Calculated properties

| Formula | Symmetry | Case | Theory | Remark | Result |
|---|---|---|---|---|---|
| AgPdAuF6 | P42nm | (100) surface, ending in F over 2 F, from the bulk band edges | r2SCAN | - | electron affinity 6.70 eV |
| monoclinic ZrO$_{2}$ | P2$_{1}$/c | Hf$_{Zr}$–F$_{i}$ complex | HSE06 | Hf_Zr–F_i(+1) can rearrange into a lower defect; Hf_Zr–F_i can rearrange into a lower defect; shallow levels aren't counted | highest charge state in which the defect is stable 1 e |
| spinel Yb$_{2}$MgS$_{4}$(110) slab | - | terminated by a half layer of YbS$_{2}$, with YbMgS$_{2}$ beneath | r2SCAN | - | surface energy σ 0.88 J/m2 |
| Ag2HgSiTe4 | I-42m | (112) surface, ending in 2 Te over Te, from the bulk band edges | HSE06 | - | ionization energy 5.53 eV |
| B1 Ni1 O5 Rh1 | Cc | - | r2SCAN | - | formation enthalpy -1.32 eV atom⁻¹ |
| Ba1 O6 Pt1 Te1(11$\bar{2}$2) slab | P312 | O-terminated, with 2 O beneath | r2SCAN | - | calculated band gap at the surface 0.00 eV |
| Au2BaSiTe4(001) surface | I222 | AuTe2-terminated, with BaSi beneath, from the bulk band edges | HSE06 | - | ionization energy 4.83 eV |
| Te3 Y2 | R$\bar{3}$m | O$_{Te}$, 6c position, (x, y, z) = (0, 0, 0.22), growth chemical potentials minimizing the defect's E$_{form}$ | r²SCAN+rVV10 with HSE06 band edges | - | formation energy for E$_{F}$ in the middle of the band gap 0.90 eV |
| garnet Y$_{3}$Al$_{5}$O$_{12}$ | - | As diffusing interstitially, q=+3 | r2SCAN | - | migration barrier E$_{m}$ in the [1 1 1] direction 0.83 eV; upper bound to the energy barrier for migration in three dimensions 1.47 eV |
| corundum Al$_{2}$O$_{3}$ | - | Ca diffusing interstitially, q=+2 | HSE06 | r2SCAN's value in the smaller cell, where this and the later corrections are taken, differs from the larger cell's by 0.29 eV; this method missed its lab check | migration energy for three-dimensional diffusion 3.10 eV |
| O10 Si3 Sr1 Y2 | P$\bar{1}$ | Nd$_{Y}$, 2i site at (0.36, 0.75, 0.99), under the growth conditions most favorable for the defect | r²SCAN with HSE06 band edges | further charges may be stable | formation energy in the 0 charge state with the Fermi level at the valence band maximum 0.01 eV |
| SrLaZn10 | Pmmm | (011) surface, ending in SrLaZn2 over 2 Zn and, on the other side, ending in 2 Zn over 4 Zn | r2SCAN | - | surface energy averaged over both terminations 1.01 J/m2; tensile surface stress averaged over both faces and all in-plane directions 1.2 N/m |
| δ-Pd$_{2}$Al$_{3}$ | - | neutral V$_{Pd}$, Pd-rich | r2SCAN | - | formation energy of the unrelaxed defect 2.94 eV; change in total magnetic moment 0.0 Bohr magnetons |
| BiRhS | P213 | As on S's site, in the growth that favours it most | r²SCAN with HSE06 band edges | - | formation energy for E$_{F}$ in the middle of the band gap 0.77 eV |
| 2H-WSe2 | P63/mmc | Cl on Se's site next to O on Se's site | HSE06 | shallow levels aren't counted | highest charge state in which the defect is stable 1 e; min. stable charge state 0 e |
| pyrite-type PtN$_{2}$(110) slab | - | terminated by PtN$_{2}$ (out of Pt$_{2}$N$_{2}$), with N beneath and, on the other side, N-terminated, with Pt (out of Pt$_{2}$N$_{2}$) and N beneath | r2SCAN | - | surface energy averaged over both terminations 2.79 J/m2; tensile surface stress averaged over both faces and all in-plane directions -0.4 N/m |